Relaxed structures from a DFT study of P on Si's site next to Y on Zr's site in ZrSiO4 (I41/amd)

They can include metastable forms and reference structures, such as a clean host or a free molecule. Learned potentials proposed many of the starting structures, and made any amorphous part.

A periodic cell (O120PSi29YZr29), relaxed in DD-r2SCAN (25.7% exact exchange):
180
Lattice="-9.8774 3.2925 -8.9279 3.2925 9.8774 8.9279 9.8774 -3.2925 -8.9279" pbc="T T T"
O -0.028 1.213 -15.938
O 1.205 3.288 -14.468
O 1.201 -0.003 -13.818
Zr 3.293 0.008 -13.398
Si 0.001 3.292 -13.395
O 3.297 2.086 -12.973
O -3.293 2.119 -12.923
O 0.017 2.08 -12.33
O 0.019 4.504 -12.331
P -3.293 3.292 -11.937
Si 3.306 3.295 -11.908
O 2.082 0.005 -11.484
O 4.502 0.004 -11.476
O 2.082 6.587 -11.481
O -4.491 3.292 -11.009
O -2.095 3.293 -11.009
O 2.097 3.293 -10.839
O 4.516 3.296 -10.841
Si 3.291 0.009 -10.417
Zr -6.634 3.293 -10.423
Zr 0.048 3.291 -10.423
Si 3.292 6.585 -10.415
O 6.583 -1.212 -9.994
O 0.004 1.207 -10.007
O 6.585 1.212 -9.994
O 0.005 5.378 -10.007
O 3.301 5.375 -9.35
O 3.283 7.795 -9.35
O -3.295 1.119 -9.338
O 3.298 1.218 -9.35
O -3.291 5.465 -9.338
Si -0.003 0.001 -8.932
Si 6.584 0 -8.937
Y -3.293 3.292 -8.903
Zr 3.326 3.296 -8.925
Si -0.001 6.582 -8.931
O -5.484 3.297 -8.573
O -1.102 3.288 -8.573
O -7.869 3.295 -8.497
O 1.283 3.29 -8.497
O 5.393 3.286 -8.496
O 1.212 0.005 -7.87
O 5.379 0.001 -7.861
O 7.79 -0.001 -7.861
O -1.205 6.59 -7.859
O 1.212 6.576 -7.867
O 5.372 6.594 -7.867
Si -6.634 3.299 -7.458
Si 0.048 3.286 -7.458
Zr 3.283 0.007 -7.442
Si 6.598 3.289 -7.426
Zr -3.293 6.581 -7.443
Zr 3.292 6.585 -7.439
O 3.319 2.079 -7.01
O 3.32 4.505 -7.011
O 3.264 8.664 -7.011
O -3.294 2.041 -6.928
O -3.292 4.544 -6.928
O 0.016 2.079 -6.382
O -6.602 4.505 -6.382
O 0.013 4.494 -6.385
O 6.587 4.504 -6.364
O -0.003 8.665 -6.364
O 6.579 -2.084 -6.346
O 6.59 2.083 -6.346
Zr 6.584 0 -5.995
Zr -6.58 6.586 -5.956
Zr -0.004 6.567 -5.96
Zr 6.588 6.602 -5.96
Si -3.293 3.292 -5.925
Si 3.306 3.293 -5.949
Si 3.278 9.877 -5.949
O 2.087 0.004 -5.54
O 4.519 0 -5.517
O 8.65 0 -5.517
O -4.508 6.609 -5.521
O -2.074 6.607 -5.521
O 2.08 6.578 -5.532
O 4.504 6.592 -5.532
O -4.508 3.294 -4.859
O -2.078 3.29 -4.859
O 2.091 3.295 -4.89
O 4.515 3.285 -4.879
O 8.663 3.284 -4.884
O -2.079 9.886 -4.884
O 2.069 9.885 -4.879
Si 3.29 0 -4.467
Zr -0.002 3.284 -4.47
Si -3.291 6.59 -4.465
Si 3.292 6.585 -4.468
Zr 6.588 3.343 -4.448
Zr -0.004 9.826 -4.448
O 0 5.361 -4.052
O 6.584 7.808 -4.052
O -0.005 1.206 -4.045
O 6.585 1.173 -3.996
O 6.578 5.392 -4.039
O -6.587 7.799 -4.042
O 0.006 7.778 -4.039
O -3.294 1.206 -3.399
O 3.274 1.212 -3.402
O -3.292 5.378 -3.399
O 3.3 5.374 -3.403
O 9.869 5.372 -3.392
O -3.286 7.797 -3.392
O 3.284 7.796 -3.403
Zr -3.293 3.292 -2.977
Zr 3.29 3.296 -2.978
Zr 9.882 3.296 -2.977
Si 0.003 6.56 -2.975
Si 6.581 6.61 -2.975
Zr -3.298 9.874 -2.977
Zr 3.294 9.874 -2.978
O 1.21 3.287 -2.556
O 5.38 3.319 -2.564
O 7.792 3.321 -2.565
O -1.208 9.848 -2.565
O -5.376 9.875 -2.553
O 1.204 9.851 -2.564
O -1.211 3.288 -2.549
O 1.195 -0.001 -1.911
O -1.209 6.559 -1.914
O 1.217 6.555 -1.917
O 5.367 6.614 -1.917
O 7.793 6.611 -1.914
Si 0 3.283 -1.489
Si 6.585 3.348 -1.486
Zr -3.28 6.584 -1.489
Zr 3.292 6.585 -1.49
Zr 9.864 6.585 -1.489
Si -0.001 9.821 -1.486
O 3.287 2.086 -1.079
O 3.297 4.503 -1.069
O 9.872 4.506 -1.062
O -3.288 8.664 -1.062
O 3.287 8.666 -1.069
O -3.299 11.084 -1.079
O -0.007 2.074 -0.422
O 0.003 4.488 -0.417
O 6.585 4.572 -0.441
O -0.001 8.598 -0.441
O 6.581 8.682 -0.417
Si 3.294 3.291 -0.004
Zr 0.005 6.565 0.008
Zr 6.579 6.605 0.008
Zr 13.136 6.581 0.003
Si -3.293 9.88 -0.003
O -2.073 6.569 0.434
O 2.083 6.577 0.423
O 4.501 6.592 0.423
O 8.657 6.6 0.435
O 11.069 6.591 0.432
O 2.08 3.287 1.058
O 4.497 3.302 1.068
O -2.089 9.872 1.069
O 2.087 9.868 1.068
Zr 0.008 3.286 1.486
Si 3.292 6.585 1.489
Si 9.864 6.588 1.502
Zr -0.001 9.882 1.485
O 0 5.363 1.921
O 6.585 5.381 1.912
O -0.001 7.788 1.912
O 6.584 7.807 1.921
O -3.306 11.968 2.543
O 3.286 5.375 2.555
O 3.297 7.794 2.555
Si -0.001 6.582 2.978
Si 6.585 6.587 2.978
Zr 3.286 9.876 2.972
O -1.22 9.855 3.406
O 1.215 9.853 3.407
O 1.209 6.588 4.045
O 5.375 6.581 4.045
Zr 3.292 6.585 4.463
Si -0.003 9.872 4.463
O 3.294 8.663 4.886
O 6.565 8.666 5.524
Si 3.278 9.874 5.948
O 2.068 9.874 7.015

A periodic cell (O120PSi29YZr29, charge -2), relaxed in DD-r2SCAN (25.7% exact exchange):
180
Lattice="-9.8774 3.2925 -8.9279 3.2925 9.8774 8.9279 9.8774 -3.2925 -8.9279" pbc="T T T"
O -0.001 1.208 -15.952
O 1.222 3.3 -14.47
O 1.226 -0.012 -13.834
Zr 3.28 0.013 -13.373
Si -0.003 3.303 -13.409
O -3.286 2.017 -13.143
O 3.313 2.088 -12.965
O 0.004 2.051 -12.411
O -0.016 4.56 -12.414
Zr -0.019 0.021 -11.905
Si 3.341 3.298 -11.897
O 2.079 -0.008 -11.485
O 4.496 0.002 -11.459
O 2.092 6.589 -11.485
O 4.567 3.29 -10.85
O -4.547 3.451 -10.863
O 2.175 3.301 -10.809
O -2.227 3.434 -10.811
Si 3.277 -0.023 -10.403
Zr -6.601 3.305 -10.414
Y -0.009 3.297 -10.417
Si 3.301 6.585 -10.42
O 6.576 -1.209 -9.985
O -0.006 1.12 -10.009
O 6.588 1.207 -9.979
O -0.052 5.476 -10.014
O 3.3 7.802 -9.361
O -3.295 1.231 -9.331
O 3.283 1.189 -9.339
O 3.316 5.381 -9.347
O -3.301 5.382 -9.139
Zr 9.868 -3.287 -8.929
Si 6.58 -0.004 -8.902
Zr 3.284 3.283 -8.929
Si -0.006 6.639 -8.923
Zr -3.278 3.274 -8.802
O -7.796 3.308 -8.503
O -5.377 3.278 -8.493
O 5.379 3.273 -8.499
O -1.251 3.273 -8.39
O 1.25 3.31 -8.413
O 5.357 -0.006 -7.866
O 7.809 -0.006 -7.875
O 1.22 6.591 -7.871
O 5.378 6.606 -7.865
O 1.206 -0.018 -7.85
O -1.196 6.624 -7.833
Zr 3.304 -0.017 -7.439
Si -6.589 3.302 -7.434
Si 0.011 3.299 -7.4
Si 6.584 3.263 -7.426
Zr -3.29 6.594 -7.428
Zr 3.286 6.584 -7.448
O -3.317 2.063 -6.959
O 3.295 2.077 -7.013
O 3.315 4.512 -7.015
O 3.302 8.669 -7.035
O -3.32 4.489 -6.928
O 6.568 -2.096 -6.494
O -6.578 4.509 -6.369
O 6.578 4.517 -6.4
O 0.001 8.65 -6.408
O 0.01 2.082 -6.338
O 6.587 2.085 -6.333
O -0.007 4.511 -6.332
Zr 0.009 0.004 -5.951
Si 3.291 3.294 -5.961
Zr 6.582 6.609 -5.967
Si 3.298 9.874 -5.958
Si -3.301 3.274 -5.889
Zr -6.589 6.592 -5.949
Zr -0.004 6.61 -5.932
Zr 6.584 -0.105 -5.846
O 8.685 0.026 -5.567
O 2.072 -0.005 -5.517
O 4.478 0.014 -5.535
O -4.507 6.598 -5.505
O -2.082 6.584 -5.513
O 2.086 6.594 -5.541
O 4.502 6.602 -5.534
O 2.083 3.304 -4.89
O 4.502 3.306 -4.899
O 8.662 3.339 -4.916
O -2.103 9.87 -4.894
O 2.091 9.85 -4.904
O -4.514 3.274 -4.836
O -2.083 3.269 -4.844
Si 3.29 0.009 -4.457
Zr 6.586 3.377 -4.503
Si -3.289 6.587 -4.451
Si 3.288 6.605 -4.471
Zr 0.002 9.997 -4.496
Zr 0.004 3.302 -4.446
O 6.573 5.423 -4.099
O 0.004 1.215 -4.033
O 6.556 1.221 -4.037
O 0.003 5.37 -4.013
O -6.563 7.801 -4.038
O -0.002 7.794 -4.046
O 6.58 7.816 -4.041
O -3.297 1.219 -3.403
O 3.278 1.229 -3.401
O -3.277 5.371 -3.389
O 3.264 5.391 -3.412
O 9.897 5.388 -3.404
O -3.279 7.798 -3.387
O 3.298 7.806 -3.4
Si 0.002 0.004 -2.977
Zr 3.3 3.32 -2.985
Zr 9.86 3.303 -2.97
Si 0.001 6.605 -2.976
Si 6.576 6.594 -2.991
Zr -3.276 9.882 -2.987
Zr -3.299 3.296 -2.941
O 7.807 3.444 -2.592
O 5.324 3.473 -2.577
O -5.363 9.881 -2.554
P 6.521 1.009 -2.501
O -1.213 3.293 -2.534
O 1.21 3.293 -2.548
O -1.227 9.905 -2.538
O 1.213 9.885 -2.546
O 1.21 0.009 -1.907
O -1.204 6.595 -1.898
O 1.208 6.599 -1.902
O 5.367 6.564 -1.929
O 7.79 6.577 -1.939
Si 6.567 3.098 -1.546
Si 0.003 3.299 -1.479
Zr -3.277 6.585 -1.47
Zr 3.287 6.577 -1.495
Zr 9.873 6.592 -1.508
Si -0.002 9.914 -1.497
O 3.318 2.094 -1.059
O 3.251 4.512 -1.058
O 9.907 4.565 -1.051
O -3.288 8.673 -1.058
O -3.289 11.103 -1.063
O 3.297 8.603 -1.039
O 6.579 4.415 -0.459
O 0.007 2.083 -0.423
O 0.006 4.514 -0.422
O 6.566 8.63 -0.432
O -0.005 8.691 -0.429
Si 3.286 3.304 0.008
Zr 6.579 6.496 -0.036
Zr 0.005 6.597 -0.004
Si 3.294 9.83 0.003
Si -3.289 9.888 -0.003
O 4.502 6.549 0.42
O 8.654 6.54 0.379
O -2.077 6.576 0.437
O 2.077 6.586 0.431
O 11.091 6.567 0.391
O 2.07 3.285 1.062
O 4.481 3.32 1.09
O -2.08 9.891 1.064
O 2.082 9.861 1.074
Si 9.868 6.541 1.439
Zr -0.016 3.301 1.493
Si 3.295 6.581 1.487
Zr 0.005 9.869 1.485
O 0.015 5.39 1.905
O 6.577 5.375 1.896
O 0.006 7.806 1.897
O 6.579 7.788 1.898
O 3.303 7.795 2.549
O 3.28 5.378 2.56
O -3.292 11.969 2.556
Si 0.008 6.598 2.971
Si 6.575 6.587 2.964
O -1.211 9.874 3.397
O 1.214 9.882 3.398
O 1.22 6.618 4.029
O 5.364 6.583 4.032
Zr 3.289 6.586 4.466
Si 0.002 9.885 4.46
O 3.297 8.67 4.888
O 6.57 8.68 5.542
O 2.085 9.89 7.011

A periodic cell (O120PSi29YZr29), relaxed in r2SCAN:
180
Lattice="-9.9343 3.3114 -8.9818 3.3114 9.9343 8.9818 9.9343 -3.3114 -8.9818" pbc="T T T"
O -0.028 1.221 -16.035
O 1.213 3.307 -14.556
O 1.209 -0.003 -13.901
Zr 3.312 0.008 -13.479
Si 0.001 3.311 -13.476
O 3.315 2.097 -13.052
O -3.312 2.129 -13.003
O 0.017 2.091 -12.404
O 0.019 4.531 -12.405
P -3.312 3.311 -12.008
Si 3.325 3.314 -11.98
O 2.093 0.004 -11.554
O 2.093 6.625 -11.551
O 4.529 0.004 -11.547
O -4.518 3.311 -11.071
O -2.106 3.312 -11.071
O 2.108 3.312 -10.904
O 4.543 3.315 -10.906
Si 3.31 0.009 -10.48
Zr -6.672 3.312 -10.486
Zr 0.048 3.31 -10.486
Si 3.311 6.623 -10.478
O 6.621 -1.22 -10.055
O 0.004 1.215 -10.068
O 6.623 1.22 -10.055
O 0.005 5.408 -10.068
O -3.314 1.128 -9.395
O 3.318 1.226 -9.406
O 3.32 5.404 -9.406
O -3.31 5.494 -9.395
O 3.302 7.841 -9.406
Si -0.003 0.001 -8.986
Si 6.622 0 -8.991
Y -3.312 3.311 -8.958
Zr 3.345 3.315 -8.979
Si -0.001 6.62 -8.985
O -5.513 3.316 -8.624
O -1.111 3.307 -8.624
O -7.915 3.314 -8.549
O 1.291 3.309 -8.549
O 5.423 3.305 -8.548
O 1.22 0.005 -7.917
O 5.409 0.001 -7.908
O 7.836 -0.001 -7.908
O -1.213 6.628 -7.906
O 1.22 6.613 -7.914
O 5.402 6.632 -7.914
Zr 3.303 0.006 -7.486
Si -6.671 3.318 -7.503
Si 0.047 3.305 -7.503
Si 6.636 3.308 -7.471
Zr -3.312 6.617 -7.488
Zr 3.311 6.623 -7.484
O 3.338 2.09 -7.053
O 3.339 4.532 -7.054
O 3.283 8.713 -7.054
O -3.313 2.053 -6.973
O -3.311 4.57 -6.973
O 6.617 -2.095 -6.384
O 0.015 2.09 -6.42
O 6.628 2.094 -6.384
O -6.639 4.532 -6.42
O 0.013 4.52 -6.423
O 6.625 4.532 -6.402
O -0.003 8.714 -6.402
Zr 6.622 0 -6.03
Si -3.312 3.311 -5.962
Si 3.325 3.311 -5.985
Zr -6.618 6.624 -5.992
Zr -0.004 6.605 -5.997
Zr 6.626 6.641 -5.997
Si 3.297 9.934 -5.985
O 2.097 0.004 -5.574
O 4.545 0 -5.551
O 8.7 0 -5.551
O -4.535 6.647 -5.555
O -2.085 6.644 -5.555
O 2.091 6.615 -5.566
O 4.531 6.63 -5.566
O -4.535 3.313 -4.889
O -2.089 3.309 -4.889
O 2.102 3.314 -4.919
O 4.541 3.304 -4.908
O 8.712 3.303 -4.912
O -2.09 9.942 -4.912
O 2.081 9.942 -4.908
Si 3.309 0 -4.494
Zr -0.002 3.303 -4.497
Zr 6.626 3.363 -4.475
Si -3.31 6.628 -4.492
Si 3.311 6.623 -4.495
Zr -0.004 9.883 -4.475
O -0.005 1.214 -4.07
O 0 5.391 -4.077
O 6.616 5.422 -4.064
O -6.625 7.845 -4.066
O 0.006 7.823 -4.064
O 6.622 7.854 -4.077
O 6.623 1.182 -4.021
O -3.313 1.215 -3.419
O 3.293 1.22 -3.422
O -3.311 5.408 -3.419
O 3.319 5.404 -3.423
O 9.927 5.403 -3.412
O -3.305 7.843 -3.412
O 3.303 7.841 -3.423
Zr -3.312 3.311 -2.995
Zr 3.309 3.315 -2.996
Zr 9.939 3.315 -2.995
Si 0.003 6.598 -2.993
Si 6.619 6.648 -2.993
Zr -3.317 9.93 -2.995
Zr 3.313 9.93 -2.996
O -1.219 3.307 -2.565
O 1.218 3.307 -2.572
O 5.41 3.338 -2.579
O 7.837 3.34 -2.58
O -5.406 9.932 -2.569
O -1.215 9.905 -2.58
O 1.212 9.907 -2.579
O 1.202 -0.001 -1.922
O -1.217 6.597 -1.925
O 1.225 6.593 -1.928
O 7.839 6.649 -1.925
O 5.397 6.652 -1.928
Si 0 3.302 -1.498
Si 6.623 3.367 -1.494
Zr -3.299 6.622 -1.498
Zr 3.311 6.623 -1.499
Zr 9.921 6.623 -1.498
Si -0.001 9.878 -1.494
O 3.306 2.096 -1.086
O 3.316 4.53 -1.076
O 9.929 4.533 -1.069
O -3.307 8.713 -1.069
O 3.305 8.715 -1.076
O -3.318 11.149 -1.086
O -0.007 2.085 -0.424
O 0.003 4.515 -0.419
O 6.623 4.598 -0.443
O -0.001 8.647 -0.443
O 6.619 8.73 -0.419
Si 3.313 3.31 -0.005
Zr 0.005 6.603 0.008
Zr 6.617 6.642 0.008
Zr 13.211 6.619 0.003
Si -3.312 9.937 -0.003
O -2.084 6.608 0.436
O 2.094 6.615 0.425
O 4.528 6.63 0.425
O 8.706 6.638 0.436
O 11.133 6.629 0.434
O 2.091 3.306 1.064
O 4.524 3.321 1.075
O -2.1 9.929 1.076
O 2.098 9.925 1.075
Zr 0.008 3.305 1.496
Si 3.311 6.623 1.498
Si 9.92 6.626 1.511
Zr -0.001 9.939 1.493
O 0.001 5.393 1.932
O 6.623 5.411 1.923
O -0.001 7.835 1.923
O 6.621 7.852 1.932
O 3.305 5.405 2.571
O 3.317 7.84 2.571
O -3.325 12.037 2.559
Si -0.001 6.621 2.996
Si 6.623 6.624 2.996
Zr 3.305 9.933 2.99
O -1.228 9.913 3.426
O 1.223 9.91 3.427
O 1.217 6.627 4.07
O 5.405 6.619 4.07
Zr 3.311 6.623 4.49
Si -0.003 9.929 4.49
O 3.313 8.712 4.915
O 6.603 8.714 5.558
Si 3.297 9.931 5.984
O 2.079 9.931 7.057

A periodic cell (O120PSi29YZr29, charge -2), relaxed in r2SCAN:
180
Lattice="-9.9343 3.3114 -8.9818 3.3114 9.9343 8.9818 9.9343 -3.3114 -8.9818" pbc="T T T"
O -0.001 1.216 -16.049
O 1.229 3.318 -14.557
O 1.233 -0.011 -13.917
Zr 3.299 0.014 -13.454
Si -0.003 3.322 -13.49
O -3.305 2.03 -13.221
O 3.332 2.1 -13.044
O 0.003 2.063 -12.483
O -0.016 4.586 -12.486
Zr -0.02 0.022 -11.977
Si 3.36 3.318 -11.968
O 2.09 -0.007 -11.555
O 2.103 6.626 -11.555
O 4.523 0.002 -11.529
O 2.184 3.32 -10.875
O 4.593 3.309 -10.915
O -2.236 3.448 -10.88
O -4.573 3.464 -10.929
Si 3.296 -0.023 -10.466
Zr -6.638 3.324 -10.477
Y -0.009 3.316 -10.48
Si 3.32 6.623 -10.483
O -0.006 1.13 -10.069
O -0.052 5.505 -10.074
O 6.614 -1.217 -10.046
O 6.626 1.215 -10.04
O -3.314 1.239 -9.388
O 3.302 1.198 -9.395
O 3.335 5.411 -9.403
O 3.319 7.848 -9.417
O -3.319 5.414 -9.193
Zr 9.926 -3.306 -8.983
Si 6.618 -0.004 -8.957
Zr 3.302 3.302 -8.983
Si -0.006 6.677 -8.977
Zr -3.296 3.292 -8.856
O -7.841 3.328 -8.555
O 5.409 3.292 -8.552
O -5.406 3.298 -8.545
O 1.257 3.329 -8.466
O -1.258 3.293 -8.444
O 1.214 -0.018 -7.897
O 5.387 -0.007 -7.913
O 7.855 -0.006 -7.921
O 1.228 6.629 -7.918
O 5.408 6.644 -7.912
O -1.204 6.662 -7.88
Zr 3.323 -0.017 -7.484
Si -6.627 3.321 -7.479
Si 6.621 3.281 -7.472
Zr -3.309 6.632 -7.47
Zr 3.305 6.623 -7.493
Si 0.011 3.319 -7.445
O 3.314 2.088 -7.056
O 3.334 4.539 -7.058
O 3.321 8.718 -7.078
O -3.335 2.074 -7.002
O -3.339 4.516 -6.971
O 6.605 -2.108 -6.533
O 0.009 2.093 -6.377
O 6.625 2.096 -6.371
O -6.615 4.536 -6.407
O -0.007 4.538 -6.371
O 6.616 4.543 -6.438
O 0.002 8.699 -6.445
Zr 0.009 0.004 -5.987
Si 3.31 3.313 -5.997
Zr -6.627 6.63 -5.985
Zr -0.003 6.648 -5.967
Zr 6.619 6.647 -6.003
Si 3.317 9.931 -5.994
Zr 6.622 -0.107 -5.884
Si -3.32 3.293 -5.925
O 2.083 -0.004 -5.551
O 4.506 0.013 -5.568
O 8.733 0.025 -5.6
O 2.097 6.633 -5.575
O 4.529 6.64 -5.568
O -4.534 6.636 -5.539
O -2.093 6.622 -5.547
O -4.541 3.293 -4.865
O -2.094 3.288 -4.873
O 2.094 3.322 -4.919
O 4.528 3.326 -4.927
O 8.711 3.358 -4.945
O -2.113 9.928 -4.923
O 2.102 9.908 -4.933
Si 3.309 0.009 -4.484
Zr 0.004 3.321 -4.473
Zr 6.624 3.395 -4.532
Si -3.308 6.625 -4.477
Si 3.307 6.644 -4.498
Zr 0.002 10.056 -4.524
O 0.005 1.222 -4.059
O 6.596 1.23 -4.064
O 6.611 5.453 -4.123
O -6.602 7.847 -4.063
O -0.003 7.839 -4.071
O 6.618 7.862 -4.065
O 0.003 5.399 -4.038
O -3.317 1.226 -3.423
O 3.297 1.237 -3.421
O -3.296 5.401 -3.409
O 3.282 5.422 -3.432
O 9.955 5.418 -3.424
O -3.298 7.844 -3.407
O 3.317 7.852 -3.42
Si 0.002 0.004 -2.995
Zr -3.318 3.315 -2.959
Zr 3.318 3.339 -3.003
Zr 9.917 3.32 -2.988
Si 0.001 6.642 -2.995
Si 6.614 6.632 -3.008
Zr -3.294 9.939 -3.004
O 1.217 3.312 -2.564
O 5.354 3.492 -2.592
O 7.853 3.464 -2.606
O -5.392 9.938 -2.57
O 1.221 9.943 -2.563
O -1.235 9.963 -2.555
P 6.56 1.015 -2.515
O -1.221 3.311 -2.55
O 7.835 6.614 -1.95
O 1.218 0.009 -1.918
O -1.212 6.632 -1.91
O 1.215 6.636 -1.913
O 5.396 6.601 -1.94
Si 6.605 3.118 -1.554
Si 0.003 3.318 -1.488
Zr -3.296 6.622 -1.479
Zr 3.305 6.616 -1.504
Zr 9.931 6.63 -1.517
Si -0.002 9.971 -1.507
O 3.337 2.106 -1.066
O 3.27 4.539 -1.064
O 9.964 4.592 -1.058
O -3.306 8.722 -1.065
O -3.308 11.167 -1.07
O 3.315 8.653 -1.046
O 6.617 4.443 -0.462
O 0.007 2.095 -0.424
O 0.005 4.54 -0.423
O -0.005 8.74 -0.432
O 6.603 8.679 -0.434
Si 3.305 3.324 0.008
Zr 6.617 6.533 -0.036
Zr 0.005 6.635 -0.004
Si -3.308 9.945 -0.003
Si 3.313 9.888 0.003
O -2.088 6.613 0.439
O 2.088 6.624 0.433
O 4.529 6.587 0.422
O 8.703 6.577 0.381
O 11.156 6.604 0.393
O 2.081 3.304 1.07
O 4.508 3.339 1.098
O -2.091 9.948 1.071
O 2.093 9.918 1.08
Si 9.924 6.578 1.448
Zr -0.016 3.32 1.502
Si 3.313 6.619 1.496
Zr 0.005 9.926 1.494
O 0.014 5.42 1.916
O 6.615 5.406 1.907
O 6.617 7.834 1.909
O 0.006 7.851 1.908
O 3.299 5.408 2.576
O 3.322 7.841 2.565
O -3.31 12.037 2.572
Si 0.008 6.636 2.988
Si 6.613 6.626 2.983
O -1.219 9.93 3.417
O 1.222 9.938 3.418
O 5.394 6.621 4.057
O 1.228 6.656 4.054
Zr 3.308 6.624 4.493
Si 0.002 9.941 4.487
O 3.317 8.719 4.917
O 6.608 8.729 5.575
O 2.097 9.947 7.054

A periodic cell (O120PSi29YZr29, charge +1, net moment 1 μB), relaxed in HSEsol:
180
Lattice="-9.8606 3.2869 -8.9047 3.2869 9.8606 8.9047 9.8606 -3.2869 -8.9047" pbc="T T T"
O -0.025 1.207 -15.904
O 1.194 3.279 -14.436
O 1.198 -0.005 -13.773
Zr 3.275 0.007 -13.36
Si -0.008 3.283 -13.357
O -3.289 2.105 -12.9
O 3.296 2.083 -12.946
O 0.013 2.071 -12.29
O 0.02 4.494 -12.288
P -3.288 3.282 -11.917
Si 3.301 3.293 -11.877
O 2.072 0.012 -11.463
O 4.492 0.003 -11.451
O 2.078 6.575 -11.458
O -4.482 3.281 -10.975
O -2.089 3.284 -10.981
O 2.096 3.286 -10.801
O 4.516 3.304 -10.811
Si 3.28 0.021 -10.39
Zr -6.622 3.291 -10.395
Zr 0.056 3.284 -10.398
Si 3.289 6.573 -10.391
O 6.569 -1.217 -9.965
O -0.008 1.207 -9.988
O 6.572 1.206 -9.965
O 0.002 5.363 -9.981
O -3.286 1.111 -9.314
O 3.294 1.226 -9.318
O 3.297 5.365 -9.319
O -3.297 5.454 -9.269
O 3.284 7.781 -9.319
Si -0.007 0.001 -8.909
Si 6.57 -0.005 -8.903
Y -3.267 3.261 -8.935
Zr 3.322 3.296 -8.9
Si -0.005 6.569 -8.904
O -1.108 3.287 -8.552
O -7.835 3.284 -8.487
O -5.436 3.327 -8.536
O 1.28 3.278 -8.484
O 5.386 3.283 -8.481
O 1.206 0.01 -7.842
O 5.364 -0.004 -7.828
O 7.776 -0.007 -7.828
O -1.208 6.588 -7.824
O 1.212 6.558 -7.837
O 5.37 6.578 -7.844
Zr -3.313 6.668 -7.461
Zr 3.274 0.02 -7.42
Si -6.608 3.297 -7.436
Si 0.049 3.273 -7.438
Si 6.589 3.283 -7.403
Zr 3.301 6.574 -7.429
O -3.3 2.1 -6.95
O 3.319 2.08 -6.998
O 3.317 4.503 -6.999
O 3.265 8.644 -7.002
O -3.156 4.62 -6.763
O 0.015 2.072 -6.355
O -6.582 4.501 -6.352
O 0.017 4.481 -6.36
O 6.567 -2.09 -6.32
O 6.579 2.077 -6.32
O 6.582 4.499 -6.338
O -0.023 8.634 -6.342
Zr 6.568 -0.004 -5.978
Zr 0.042 6.539 -5.955
Si 3.31 3.292 -5.933
Zr -6.597 6.579 -5.94
Zr 6.578 6.591 -5.947
Si 3.272 9.855 -5.935
Si -3.268 3.242 -5.847
O 2.079 0.008 -5.531
O 4.509 -0.001 -5.508
O 8.627 -0.003 -5.507
O -2.123 6.44 -5.545
O -4.527 6.626 -5.53
O 2.083 6.567 -5.525
O 4.503 6.579 -5.529
O 2.095 3.29 -4.868
O 4.515 3.282 -4.855
O 8.647 3.275 -4.858
O -2.075 9.886 -4.864
O 2.06 9.855 -4.863
O -2.056 3.249 -4.809
O -4.502 3.277 -4.829
Si 3.282 0.002 -4.453
Si 3.298 6.572 -4.455
Zr 0.026 3.266 -4.448
Zr 6.58 3.334 -4.435
Si -3.351 6.54 -4.443
Zr -0.006 9.806 -4.442
O 0.005 5.34 -4.055
O -0.049 7.741 -4.062
O 6.572 7.796 -4.051
O -0.001 1.201 -4.037
O 6.57 1.17 -3.997
O 6.574 5.379 -4.032
O -6.586 7.789 -4.04
O -3.291 1.203 -3.376
O 3.27 1.21 -3.382
O -3.332 5.342 -3.376
O 3.299 5.362 -3.387
O 9.851 5.359 -3.38
O -3.247 7.771 -3.413
O 3.282 7.782 -3.388
Zr 3.289 3.289 -2.968
Zr 9.868 3.286 -2.966
Si -0.009 6.537 -2.972
Si 6.571 6.599 -2.969
Zr -3.292 9.861 -2.974
Zr 3.285 9.854 -2.97
Zr -3.29 3.269 -2.931
O 1.213 3.276 -2.555
O 5.37 3.3 -2.553
O 7.78 3.297 -2.55
O -1.209 9.822 -2.569
O 1.198 9.81 -2.571
O -5.362 9.854 -2.557
O -1.208 3.282 -2.538
O 1.196 -0.006 -1.896
O -1.216 6.527 -1.903
O 1.209 6.556 -1.916
O 5.358 6.606 -1.904
O 7.78 6.604 -1.899
Si 0.005 3.272 -1.479
Si 6.573 3.33 -1.475
Zr -3.274 6.569 -1.472
Zr 3.283 6.575 -1.489
Zr 9.85 6.565 -1.48
Si -0.005 9.79 -1.487
O 3.278 2.08 -1.083
O 3.286 4.498 -1.074
O 9.854 4.495 -1.066
O -3.28 8.647 -1.08
O 3.281 8.65 -1.073
O -3.276 11.07 -1.082
O -0.003 2.064 -0.408
O 0.01 4.477 -0.405
O 6.569 4.566 -0.43
O -0.009 8.579 -0.424
O 6.562 8.677 -0.41
Si 3.277 3.286 -0.008
Zr 0.006 6.543 0.008
Zr 6.568 6.624 -0.006
Zr 13.119 6.567 0.006
Si -3.279 9.86 -0.009
O -2.068 6.558 0.426
O 2.079 6.568 0.408
O 4.499 6.575 0.416
O 8.637 6.586 0.425
O 11.051 6.567 0.426
O 2.07 3.279 1.066
O 4.486 3.296 1.065
O -2.076 9.853 1.069
O 2.074 9.854 1.072
Zr 0 3.276 1.486
Si 3.285 6.575 1.481
Si 9.843 6.568 1.497
Zr -0.002 9.846 1.478
O -0.002 5.352 1.909
O 6.595 5.388 1.91
O -0.002 7.777 1.903
O 6.567 7.807 1.901
O -3.291 11.948 2.543
O 3.277 5.365 2.552
O 3.288 7.784 2.552
Si -0.003 6.568 2.973
Si 6.573 6.605 2.975
Zr 3.283 9.856 2.965
O -1.213 9.857 3.382
O 1.207 9.861 3.383
O 1.207 6.575 4.043
O 5.362 6.576 4.039
Zr 3.281 6.574 4.449
Si -0.004 9.855 4.454
O 3.281 8.645 4.865
O 6.551 8.649 5.519
Si 3.272 9.852 5.936
O 2.064 9.854 7.008
